{"compound": "H-covered Si(001)-2×1", "system": "band of the rock of SiH2 bonded to two Si (the higher in wavenumber of 2 such; one mode per cell) at the reacting site before the step H* + H* → H2(g) (with one atom from each of two neighbouring top atoms that aren't dimerised (SiH-H and SiH-H); each site atom also has an outer H), 2.4 nm² cell", "method": "rev-vdW-DF2", "remark": "not checked against measurements; less sure, as it couples to atoms that were held", "infrared intensity per cell for polarization perpendicular to the surface [km/mol]": 0.1}
{"compound": "SiO2(101) (α-cristobalite, 4.9 single silanols/nm²)", "system": "band of the Si-O stretch of OH bonded to Si (mixed with the bend of CH bonded to two C and Hf; motion of the slab's own bonds; the lower in wavenumber of 2 such; 2 modes per cell) at the reacting site after the step O-H* + HfCp(NMe2)3 → O-Hf(C5H5)(NMe2)2* + HNMe2, 1.6 nm² cell", "method": "r2SCAN+rVV10", "remark": "not checked against measurements; the product may have lower forms", "infrared intensity per cell for polarization perpendicular to the surface [km/mol]": 51}